Simulation summary

## B2 AuZn
DFT-r2SCAN results
critical temperature for superconductivity with Coulomb parameter μ* = 0.10: 1.9 K
critical temperature for superconductivity with Coulomb parameter μ* = 0.16: 0.99 K

## LaGeTeO₆ (P312)
DFT-r2SCAN results
Ge–O nearest-neighbor distance: 1.91 angstrom
Te–O nearest-neighbor distance: 2.05 angstrom
La–O nearest-neighbor distance: 2.47 angstrom

## Na3Ca3GaP4 (P63mc)
DFT-r2SCAN results
stiffness coefficient c11: 81.8 GPa
stiffness coefficient c12: 31.8 GPa
stiffness coefficient c13: 21.8 GPa
stiffness coefficient c33: 90.7 GPa
stiffness coefficient c44: 24.0 GPa

## KCu₂VS₄ (Ama2)
DFT-r2SCAN results
remark: signs depend on the cell's orientation
r23^el: 1.90 pm/V
r33^el: 0.98 pm/V
r42^el: 1.48 pm/V
r51^el: -0.70 pm/V
r13^el: -0.84 pm/V

## Ba₃Sc₂TeO₉ (P6₃mc)
DFT-r2SCAN results
energy above the convex hull: 0.0 meV atom⁻¹
cohesive energy of the solid: 5.78 eV atom⁻¹
density ρ: 5.86 g/cm^3
ΔE_f with SOC: -2.973 eV atom⁻¹

## SrCaCo(PO₄)₂ (P1̄)
r2SCAN+U results
rms atomic displacement of strontium per Cartesian direction at 0 K: 0.043 angstrom
rms atomic displacement of calcium per Cartesian direction at 0 K: 0.048 angstrom
rms atomic displacement of cobalt per Cartesian direction at 0 K: 0.043 angstrom
rms atomic displacement of phosphorus per Cartesian direction at 0 K: 0.041 angstrom
rms atomic displacement of oxygen per Cartesian direction at 0 K: 0.060 angstrom

## YCuS₂ (Pnma), hole-type charge carriers
r2SCAN+SOC results
thermopower at 600 K for a doping level of 1e+18 cm⁻³: 692 uV/K
thermopower at 600 K for a doping level of 1e+19 cm⁻³: 494 uV/K
thermopower at 600 K for a doping level of 1e+20 cm⁻³: 305 uV/K
thermopower at 600 K for a doping level of 1e+21 cm⁻³: 144 uV/K

## Na₃GaF₆ (P2₁/c), n-type conduction
HSE06+SOC results
thermopower at 600 K for a doping level of 1e+18 cm⁻³: -510 uV/K
thermopower at 600 K for a doping level of 1e+19 cm⁻³: -313 uV/K
thermopower at 600 K for a doping level of 1e+20 cm⁻³: -135 uV/K

## FeSiP₃O₁₁ (R3̄c)
r2SCAN+U results
E_f: -2.47 eV atom⁻¹

## ZnGa₂Te₃S (P1), at 300 kelvin
r2SCAN+rVV10 results
lattice thermal conductivity κ_L in the a direction: 6.6 W/(m·K)
lattice contribution to the b-axis thermal conductivity: 6.5 W/(m·K)
lattice thermal conductivity along the c axis: 7.5 W/(m·K)

## Sr₂TaN₃ (C2/c)
DFT-r2SCAN results
ω_max: 965 cm-1
highest zone-center longitudinal optical phonon frequency: 965 cm-1
mean vibrational frequency: 302 cm-1
Debye temperature from the first moment of the phonon density of states: 579 K
width of the widest forbidden frequency range between phonon bands: 166 cm-1
ZPVE: 56.2 meV atom⁻¹

## Bi2S3 (R-3c)
HSE06+SOC results
electrical conductivity per relaxation time σ/τ of the undoped material at 600 K: 0.0027 ×10¹⁸ per Ω m s
electrical conductivity per relaxation time σ/τ of the undoped material at 900 K: 0.070 ×10¹⁸ per Ω m s